[rev-vdW-DF2] Al4Cu3Ga7H12N4Se18 (#5): net magnetic moment = 0.00 μB/atom
[r2SCAN+rVV10] CuBSe2 (P-4m2): net magnetic moment = 0.00 μB/atom
[r2SCAN+rVV10] BaPdS2 (#141): net magnetic moment = 0.00 μB/atom
[HSE06+D3] ordered Mg0.5Cd0.5GeN2 (#7): net magnetic moment = 0.00 μB/atom
[DFT (r2SCAN)] Al12O17 (#194): net magnetic moment = 0.00 μB/atom
[r2SCAN+U] Bi6Mg26O43Th4 (#2): net magnetic moment = 0.00 μB/atom
[r2SCAN+rVV10] Sr9Sb2Te6 (P-4m2): net magnetic moment = 0.00 μB/atom
[DFT (r2SCAN)] N3Pb2S2Sc6 (#166): net magnetic moment = 0.00 μB/atom
[r2SCAN+rVV10] Sr2BeSb2 (Ibam): net magnetic moment = 0.00 μB/atom
[DFT (r2SCAN)] CuGa2P3Sr2 (#187): net magnetic moment = 0.00 μB/atom
[DFT (r2SCAN)] AuHgMn (#99): net magnetic moment = 0.00 μB/atom
[DFT (r2SCAN)] KCa2Y2Os6Si6 (I4/mmm): net magnetic moment = 0.00 μB/atom
[DFT (r2SCAN)] CaN4Y4 (#87): net magnetic moment = 0.00 μB/atom
[DFT (r2SCAN)] BNbRu (#51): net magnetic moment = 0.00 μB/atom
[r2SCANh] Au2Ti5Sn17O48 (C2) (remark: the magnetic order is undecided): net magnetic moment = 0.00 μB/atom
[hybrid DFT (HSE06)] BrPS2Zn4 (#121): net magnetic moment = 0.00 μB/atom